GGA-PBEsol run on Ni5Pt2 in I4/mmm, (001) surface plane, 12.0 Å thick film finished: density of states within about 0.2 eV of the Fermi level = 1.620 states/eV per atom, spin polarisation near the Fermi level = -59.54 %, largest spin moment on one atom = 0.706 μB
r2SCAN meta-GGA run on SnGa4Sb2Te in I-42m, Se_Te, 1 out of 4 finished: substitution energy = -0.24 eV
GGA-PBEsol run on BiAgSrSe3 in P2_1/m, Hf_Bi, 1 out of 4 finished: substitution energy = -1.80 eV
PBEsol+SOC run on Bi2Li3Na2Cs in P3m1 (remark: doubtful: it includes the strain energy of another functional's geometry) finished: energy of mixing from CsNa5Bi2 and CsLi5Bi2 in the P3m1 structure = 31.70 meV/atom
TASK run on Y2RhSn in P21/m, (100) surface, 5.8 Å film finished: work function = 3.46 eV
optB88-vdW run on Ca6Sc2N2Bi3Sb in C2 (remark: doubtful: it includes the strain energy of another functional's geometry) finished: formation energy = -1.34 eV/atom
GLLB-SC run on cubic BaSnO3 in Pm-3m finished: computed widest gap near the Fermi level = 3.064 eV, computed gap between filled and empty levels = 3.064 eV; vs experiment: band gap = 3.1 eV (perovskite)
OFR2 run on HgCdSTe in R3m, neutral Vac_Te (next to 3 Cd and 1 Hg), 32-atom simulation cell finished: computed gap between filled and empty levels = 0.000 eV
GGA-PBEsol run on Zn2Mg2SeTe3 in Pm, Cl_Se, 1 out of 4 finished: substitution energy = 0.44 eV
r2SCAN meta-GGA run on Cr2NiS4 in C2/m, (001) surface plane, 5.1 Å thick film (remark: doubtful) finished: surface energy = 1.50 J/m2
HISS run on GaAg6Au5 in Immm finished: computed band gap = 0.00 eV
GGA-PBEsol run on AlGa2P2As in Fmmm finished: volume = 17.0 Å³/atom
GGA-PBEsol run on ScOBr, neutral Sc_Br in a sheet, 24-atom simulation cell finished: net spin moment of the cell = 2 μB, largest spin moment on one atom = 0.655 μB
r2SCAN meta-GGA run on Zn4MgCa2Ge3 in P-4m2, neutral Vac_Ca, 30-atom simulation cell finished: density of states within about 0.4 eV of the Fermi level = 0.241 states/eV per atom
r2SCAN meta-GGA run on Mg5Sb in Cmmm, (100) surface plane, 11.1 Å thick film finished: work function = 3.67 eV
PBE0 run on SnPbAg2Cl6 in R3, neutral Vac_Ag (site 1 of 2), 30-atom simulation cell finished: computed widest gap near the Fermi level = 2.317 eV, computed gap between filled and empty levels = 1.444 eV, net spin moment of the cell = 1 μB, largest spin moment on one atom = 0.280 μB
r2SCAN meta-GGA run on HfTiPd4Al2 in P-6m2, (11-20) surface, 10.6 Å film finished: surface energy = 1.87 J/m2
MACE-MPA-0 (machine-learned potential) run on PbCsAs in Cm, Ba_Cs, 1 out of 12 finished: substitution energy = -0.72 eV
HSE06 hybrid DFT run on ordered Ba0.5Sr0.5Au2, thin film exposing the (100) face, approximately 7 Å in thickness, {11-20}-oriented in the parent hexagonal frame, copper in place of the outermost gold finished: density of states within about 0.2 eV of the Fermi level = 0.286 states/eV per atom
HSE06 hybrid DFT run on Cr2ZrS4, (001) film, about 11 Å thick (on the ordered crystal's own axes), with Se for the outermost S finished: net magnetic moment = 0.46 μB/atom
DFT-LDA run on In4Ag4TeSe7 in P1 finished: computed band gap = 0.00 eV
GGA-PBEsol run on HfTlS2F in P2_1/m (remark: doubtful) finished: hole mass (harmonic mean over directions) = 0.651 m_e
r2SCAN meta-GGA run on NiRhMg4 in I422, neutral Vac_Mg, 24-atom simulation cell finished: density of states within about 0.4 eV of the Fermi level = 0.465 states/eV per atom
HSE06 hybrid DFT run on Al6P5Sb in C2, (100) surface, 11.8 Å film finished: ionization energy = 5.75 eV